DFT results

[HSE06 on r2SCAN geometries] non-crystalline InGaZnO4 formed by cooling at 270 kelvin per picosecond, Ga atom (bonded to 4 O; 3.78 Å from the defect) at an O vacancy holding one H (charge +1; as H on metal; the missing O was bonded to 2 In and 1 Ga; nearest metals Ga at 1.9 Å, In at 2.1 Å, In at 2.5 Å, Ga at 3.5 Å and In at 3.5 Å) (remark: such values missed their lab check; a learned potential made the glass): NQCC C_Q for Ga-71 = 24.4 MHz